First-principles data

According to DFT-r2SCAN, PtCoV6 (space group Pm-3, No. 200) has a heat of formation of -0.31 eV/atom. According to r²SCAN+rVV10, C12H12N2S2 (space group P2_1/c, No. 14) has a heat of formation of -0.01 eV/atom. According to DFT-r2SCAN, ZnCuNiHf (space group F-43m, No. 216) has a heat of formation of -0.29 eV/atom. At the DFT-r2SCAN level, Ga8Ir3Tb3 (space group Immm, No. 71) shows a heat of formation of -0.75 eV/atom. At the r²SCAN+rVV10 level, AlY3S (space group Pnma, No. 62) shows a heat of formation of -1.12 eV/atom. At the DFT-r2SCAN level, AlPt2ScBa (space group I-4m2, No. 119) shows a heat of formation of -1.02 eV/atom. According to r²SCAN+U, Ir3CoBa2O12 (space group C2/m, No. 12) has a heat of formation of -1.45 eV/atom. At the r²SCAN+rVV10 level, Al2CdTe3Se (space group P1, No. 1) shows a heat of formation of -0.64 eV/atom. At the r²SCAN+rVV10 level, Ce3SiCl3 (space group Pm-3m) shows a heat of formation of -1.84 eV/atom. According to DFT-r2SCAN, Y6NpO12 (space group R-3) has a heat of formation of -3.78 eV/atom. At the r²SCAN+rVV10 level, NpCuFrSe3 (space group Cmcm, No. 63) shows a heat of formation of -1.37 eV/atom. According to r²SCAN+rVV10, Bi2Ag2CaSr (space group P-3m1, No. 164) has a heat of formation of -0.67 eV/atom. According to DFT-r2SCAN, Y3GeC (space group Cmcm, No. 63) has a heat of formation of -0.70 eV/atom. At the r²SCAN+rVV10 level, C20H12Cl4N2O2 (space group P-1, No. 2) shows a heat of formation of -0.09 eV/atom. According to DFT-r2SCAN, FeMnSrC2 (space group I-4m2, No. 119) has a heat of formation of 0.00 eV/atom. At the r²SCAN+U+rVV10 level, CrTl3Rb3Cl8 (space group C2/m, No. 12) shows a heat of formation of -1.58 eV/atom. According to r²SCAN+rVV10, Tb2SiI2 (space group P-3m1) has a heat of formation of -1.35 eV/atom. At the r²SCAN+rVV10 level, Au2AgFrS2 (space group C2/m, No. 12) shows a heat of formation of -0.51 eV/atom. At the r²SCAN+rVV10 level, C6H10N4O6 (space group C2/c, No. 15) shows a heat of formation of -0.30 eV/atom. According to DFT-r2SCAN, NiCaGe (space group P4/nmm, No. 129) has a heat of formation of -0.56 eV/atom. According to DFT-r2SCAN, MoRh2Ir (space group Amm2) has a heat of formation of -0.30 eV/atom. At the DFT-r2SCAN level, Ta2CrCo3 (space group R-3m) shows a heat of formation of -0.06 eV/atom. According to DFT-r2SCAN, GaAu2AgBa (space group I-4m2, No. 119) has a heat of formation of -0.49 eV/atom. At the DFT-r2SCAN level, Ta2Cr3Cu (space group P63/mmc) shows a heat of formation of 0.11 eV/atom.